Computed values

InGaZnO4 (amorphous, quench rate = 3 K/ps), O atom (bonded to 1 In, 1 Ga and 1 Zn; 2.85 Å from the defect) at an O vacancy (charge 0; the missing O was bonded to 1 In, 1 Ga and 1 Zn; nearest metals Ga at 1.6 Å, Zn at 1.6 Å, In at 1.9 Å, Ga at 3.5 Å and Ga at 3.6 Å); r²SCAN (remark: not checked against measurements; a learned potential made the glass; with the core hole its sign may differ); initial-state O 1s binding-energy shift (relative to its element's mean in the defect-free film) -0.01 eV; initial-state O 1s binding-energy shift (relative to the same atom without the defect) 0.09 eV
amorphous In-Ga-Zn oxide (In:Ga:Zn = 3:2:1), O atom (bonded to 2 In, 1 Ga and 1 Zn; 3.15 Å from the defect) at an O vacancy holding one H (charge -1; as H on metal; the missing O was bonded to 1 In, 2 Ga and 1 Zn; nearest metals Ga at 1.8 Å, In at 1.9 Å, Ga at 2.3 Å, Zn at 2.3 Å and Ga at 3.5 Å); r²SCAN (remark: not checked against measurements; a learned potential made the glass; metals trap two of the electrons, and in HSE06 such forms are almost never as stable as charge +1; without the cell's charged background, about 0.2 eV higher per unit of positive charge; with the core hole its sign may differ); initial-state O 1s binding-energy shift (relative to its element's mean in the defect-free film) -0.14 eV; initial-state O 1s binding-energy shift (relative to the same atom without the defect) -0.07 eV
non-crystalline In-Zn oxide of metal composition In:Zn = 5:1, O atom (bonded to 3 In; 2.55 Å from the defect) at an O vacancy holding one H (charge +1; as H on metal; the missing O was bonded to 4 In; nearest metals In at 2.1 Å, In at 2.2 Å, In at 2.2 Å, In at 2.4 Å and In at 3.8 Å); r²SCAN (remark: not checked against measurements; a learned potential made the glass; includes a lasting rearrangement of the glass; without the cell's charged background, about 0.2 eV higher per unit of positive charge; with the core hole its sign may differ); initial-state O 1s binding-energy shift (relative to its element's mean in the defect-free film) 0.11 eV; initial-state O 1s binding-energy shift (relative to the same atom without the defect) -0.01 eV
non-crystalline Ga-Zn oxide of metal composition Ga:Zn = 1:1, O atom (bonded to 2 Ga and 2 Zn; 3.16 Å from the defect) at an O vacancy holding two H (charge +2; as one H on metal and a hydroxyl; the missing O was bonded to 2 Ga and 1 Zn; nearest metals Ga at 1.5 Å, Zn at 2.4 Å, Ga at 2.5 Å, Zn at 3.1 Å and Zn at 3.3 Å); r²SCAN (remark: not checked against measurements; a learned potential made the glass; without the cell's charged background, about 0.2 eV higher per unit of positive charge; with the core hole its sign may differ); initial-state O 1s binding-energy shift (relative to its element's mean in the defect-free film) 0.53 eV; initial-state O 1s binding-energy shift (relative to the same atom without the defect) 0.67 eV